- Ga6Cu4Ca (P-6m2): r2SCAN meta-GGA principal component of the electric field gradient at the calcium site -1.17 ×10²¹ V/m², EFG asymmetry parameter η at the Ca site 0.00, absolute value of the nuclear quadrupole coupling constant of calcium 1.15 MHz, highest nuclear quadrupole resonance frequency of calcium 0.247 MHz
- La2Ni3 (Cmce): r2SCAN meta-GGA principal component of the electric field gradient at the lanthanum site 8.74 ×10²¹ V/m², EFG asymmetry parameter η at the La site 0.32, absolute value of the nuclear quadrupole coupling constant of lanthanum 43.5 MHz, highest nuclear quadrupole resonance frequency of lanthanum 9.23 MHz
- Ni2CeP2 (I4/mmm): r2SCAN meta-GGA principal component of the electric field gradient at the nickel site 1.86 ×10²¹ V/m², EFG asymmetry parameter η at the Ni site 0.01, absolute value of the nuclear quadrupole coupling constant of nickel 7.28 MHz, highest nuclear quadrupole resonance frequency of nickel 3.64 MHz, principal component of the electric field gradient at the phosphorus site 7.09 ×10²¹ V/m², EFG asymmetry parameter η at the P site 0.00
- Ga6Cr2Ti3 (Pmmn): r2SCAN meta-GGA principal component of the electric field gradient at the chromium site 3.18 ×10²¹ V/m², EFG asymmetry parameter η at the Cr site 0.10, absolute value of the nuclear quadrupole coupling constant of chromium 11.5 MHz, highest nuclear quadrupole resonance frequency of chromium 5.77 MHz
- BaPdCuSi (R3m): r2SCAN meta-GGA principal component of the electric field gradient at the barium site -18.9 ×10²¹ V/m², EFG asymmetry parameter η at the Ba site 0.00, absolute value of the nuclear quadrupole coupling constant of barium 108 MHz, highest nuclear quadrupole resonance frequency of barium 53.9 MHz, principal component of the electric field gradient at the palladium site 11.5 ×10²¹ V/m², EFG asymmetry parameter η at the Pd site 0.00
- Mg6LaBa (Amm2): r2SCAN meta-GGA principal component of the electric field gradient at the barium site -2.24 ×10²¹ V/m², EFG asymmetry parameter η at the Ba site 0.23, absolute value of the nuclear quadrupole coupling constant of barium 12.8 MHz, highest nuclear quadrupole resonance frequency of barium 6.45 MHz, principal component of the electric field gradient at the lanthanum site 4.49 ×10²¹ V/m², EFG asymmetry parameter η at the La site 0.41
- GaZnAg2Mg (P3m1): r2SCAN meta-GGA principal component of the electric field gradient at the magnesium site 2.52 ×10²¹ V/m², EFG asymmetry parameter η at the Mg site 0.00, absolute value of the nuclear quadrupole coupling constant of magnesium 12.1 MHz, highest nuclear quadrupole resonance frequency of magnesium 3.64 MHz, principal component of the electric field gradient at the zinc site -6.21 ×10²¹ V/m², EFG asymmetry parameter η at the Zn site 0.00
- WNb6Ta5 (Immm): r2SCAN meta-GGA principal component of the electric field gradient at the tungsten site -3.19 ×10²¹ V/m², EFG asymmetry parameter η at the W site 0.72
- V2HfO6 (Cm): r2SCAN+U principal component of the electric field gradient at the hafnium site 30.2 ×10²¹ V/m², EFG asymmetry parameter η at the Hf site 0.26, absolute value of the nuclear quadrupole coupling constant of hafnium 2460 MHz, highest nuclear quadrupole resonance frequency of hafnium 523 MHz
- Al4FeY (Pmma): r2SCAN meta-GGA principal component of the electric field gradient at the yttrium site 5.57 ×10²¹ V/m², EFG asymmetry parameter η at the Y site 0.59, principal component of the electric field gradient at the iron site 1.06 ×10²¹ V/m², EFG asymmetry parameter η at the Fe site 0.51
- In4AgZr5 (P4/mmm): r2SCAN meta-GGA principal component of the electric field gradient at the silver site -3.54 ×10²¹ V/m², EFG asymmetry parameter η at the Ag site 0.00
- NbAgCs2S4 (Fddd): r2SCAN+rVV10 principal component of the electric field gradient at the niobium site 1.36 ×10²¹ V/m², EFG asymmetry parameter η at the Nb site 0.09, absolute value of the nuclear quadrupole coupling constant of niobium 10.5 MHz, highest nuclear quadrupole resonance frequency of niobium 1.76 MHz, principal component of the electric field gradient at the sulfur site 4.48 ×10²¹ V/m², EFG asymmetry parameter η at the S site 0.48
- Ga4Pt3CoY2 (P-4m2): r2SCAN meta-GGA principal component of the electric field gradient at the yttrium site 3.64 ×10²¹ V/m², EFG asymmetry parameter η at the Y site 0.15
- LaNiHf2N4 (Cmcm): r2SCAN meta-GGA principal component of the electric field gradient at the lanthanum site -11.3 ×10²¹ V/m², EFG asymmetry parameter η at the La site 0.54, absolute value of the nuclear quadrupole coupling constant of lanthanum 56.2 MHz, highest nuclear quadrupole resonance frequency of lanthanum 11.7 MHz, principal component of the electric field gradient at the nickel site -4.05 ×10²¹ V/m², EFG asymmetry parameter η at the Ni site 0.41
- Ti8CO3 (C2/m): r2SCAN meta-GGA principal component of the electric field gradient at the carbon site 0.12 ×10²¹ V/m², EFG asymmetry parameter η at the C site 0.10
- Cu2La (P6/mmm): r2SCAN meta-GGA principal component of the electric field gradient at the lanthanum site -0.37 ×10²¹ V/m², EFG asymmetry parameter η at the La site 0.00, absolute value of the nuclear quadrupole coupling constant of lanthanum 1.83 MHz, highest nuclear quadrupole resonance frequency of lanthanum 0.393 MHz, principal component of the electric field gradient at the copper site 5.97 ×10²¹ V/m², EFG asymmetry parameter η at the Cu site 0.00